Simulation summary

Calculations on a Zn atom (neighbours O at 1.88, 1.93, 2.01 and 2.03 Å; nearest metal Zn at 3.03 Å; 2.42 Å from the defect) at interstitial H (charge +1; as a hydroxyl; nearest metals Ga at 2.4 Å, Zn at 2.4 Å, Zn at 2.6 Å, Ga at 3.2 Å and Zn at 3.4 Å) in a-In–Ga–Zn–O with cation ratio In:Ga:Zn = 1:3:6 with LAK on r2SCAN geometries (remark: such values missed their lab check; a learned potential made the glass) yield a ⁶⁷Zn C_Q of -23.3 MHz and a η (EFG) of 0.70.